DFT-r2SCAN gives Pd4P [#97] a net magnetic moment μ of 0.00 μ_B/atom.
DFT-PBE gives La2Sb [#58] a net magnetic moment μ of 0.00 μ_B/atom.
r2SCAN+rVV10 gives RaSeS [#11] a net magnetic moment μ of 0.00 μ_B/atom.
DFT-r2SCAN predicts that FeBe3Al2 [#166] has a net magnetic moment μ of 0.07 μ_B/atom.
DFT-r2SCAN predicts that TlAl(SO4)2 [#147] has a net magnetic moment μ of 0.00 μ_B/atom.
r2SCAN+rVV10 gives Tl2Ge2S3 [#166] a net magnetic moment μ of 0.00 μ_B/atom.
r2SCAN+rVV10 predicts that Ca2PCl [I41/amd] has a net magnetic moment μ of 0.00 μ_B/atom.
r2SCAN+rVV10 predicts that Tl2Zn3O4 [#15] has a net magnetic moment μ of 0.00 μ_B/atom.
BEEF-vdW predicts that Cs3TlV2O6F2 [P-3m1] has a net magnetic moment μ of 0.00 μ_B/atom.
DFT-r2SCAN predicts that CsAlH4 [#141] has a net magnetic moment μ of 0.00 μ_B/atom.
DFT-r2SCAN predicts that Cu2SnF6 [C2/m] has a net magnetic moment μ of 0.00 μ_B/atom.
r2SCAN+rVV10 predicts that Cs3ZnCl5 [#140] has a net magnetic moment μ of 0.00 μ_B/atom.
DFT-r2SCAN gives Zr4In5N3 [P-3m1] a net magnetic moment μ of 0.00 μ_B/atom.
HSE06+D3 gives NbOF3 [#44] a net magnetic moment μ of 0.00 μ_B/atom.
DFT-r2SCAN predicts that Ir6Sn3Ge2B2 [#189] has a net magnetic moment μ of 0.00 μ_B/atom.
DFT-r2SCAN predicts that LiSmCu2P2 [#164] (remark: 4f moments left out) has a net magnetic moment μ of 0.00 μ_B/atom.
DFT-r2SCAN gives CaZrN2 [#166] a net magnetic moment μ of 0.00 μ_B/atom.
DFT-r2SCAN gives Ir5In2GeB2 [#127] a net magnetic moment μ of 0.00 μ_B/atom.
r2SCAN+rVV10 gives Cr2IBrCl2 [Pm] a net magnetic moment μ of 0.00 μ_B/atom.
DFT-PBEsol gives Ni6Sn2GeSi [P-6m2] a net magnetic moment μ of 0.00 μ_B/atom.
DFT-r2SCAN predicts that MgV2B5 [R-3m] has a net magnetic moment μ of 0.00 μ_B/atom.
DFT-r2SCAN predicts that TbMgPt [#189] (remark: 4f moments left out) has a net magnetic moment μ of 0.00 μ_B/atom.
DFT-r2SCAN gives Th2InAs [#123] a net magnetic moment μ of 0.00 μ_B/atom.
r2SCAN+rVV10 predicts that Ca4Rh3H12 [Im-3m] has a net magnetic moment μ of 0.00 μ_B/atom.
DFT-r2SCAN gives Tl2Tc3Se6 [C2/c] a net magnetic moment μ of 0.00 μ_B/atom.
optB86b-vdW gives defect chalcopyrite CdGa2Se4 a net magnetic moment μ of 0.00 μ_B/atom.
DFT-r2SCAN predicts that Pt4BiAs4P2 [#9] has a net magnetic moment μ of 0.00 μ_B/atom.
DFT-PBE predicts that AcIr2P [#180] has a net magnetic moment μ of 0.00 μ_B/atom.
DFT-PBEsol gives NdNiAl [Pnma] (remark: 4f moments left out) a net magnetic moment μ of 0.00 μ_B/atom. When NdNiAl (Fe2P type, P-62m) is measured, the saturation moment per atom is 0.533 μB (printed per rare-earth atom).
DFT-r2SCAN gives SrPd2P2 [#129] a net magnetic moment μ of 0.00 μ_B/atom.
r2SCAN+D4 predicts that CdW2O2S5 [C2] has a net magnetic moment μ of 0.00 μ_B/atom.
DFT-r2SCAN gives thenardite-type Cd2SiO4 a net magnetic moment μ of 0.00 μ_B/atom.